Simulation summary

pyrite-type SnO2 [Pa-3], interstitial Li, in the growth that favours it most by r2SCAN with HSE06 band edges => formation energy with Fermi level at valence band top (charge +1) -0.67 eV, formation energy with Fermi level at valence band top (charge 0) 1.90 eV